- gaseous TiCl4(OMe2), name: tetrachloro(dimethyl ether)titanium: binary-encounter-Bethe (BEB) theory on G0W0 levels//ωB97X-D3(BJ) (remark: not checked against measurements) total electron-impact ionization cross section at 12 eV 0.353 Å², total electron-impact ionization cross section at 15 eV 3.34 Å², total electron-impact ionization cross section at 20 eV 9.17 Å², total electron-impact ionization cross section at 30 eV 17.2 Å², total electron-impact ionization cross section at 50 eV 23.6 Å², total electron-impact ionization cross section at 70 eV 25.0 Å²